Simulation summary

Q: What does hybrid DFT (HSE06) give for monoclinic La3AsS3 [P2_1/m, No. 11]?
A: The mean atomic volume is 29.0 Å³/atom.